rhombohedral TiZrPb2O6 (space group R3m), substitutional arsenic impurity at the lead site, substitutional site 3a, coordination number 9 with O ligands, mean bond length at the site 2.77 Å
functional: DD-RSH-CAM
remark: this charge state isn't settled
minimum As–O interatomic distance in charge state -1: 1.85 angstrom
off-center displacement of As (charge state -1): 0.50 angstrom